First-principles data

According to the study of a defect in HSE06 (on r²SCAN+rVV10's structures), hydrogen at an interstitial site in Cu2I3Li [Imm2, orthorhombic] has a donor level below the CBM (HSE06) of 2.73 eV, a HSE06 acceptor ionisation energy of the defect, measured from the top of the valence band of 0.71 eV and a HSE06 energy separation between the deepest defect level and the nearest band edge of 0.71 eV.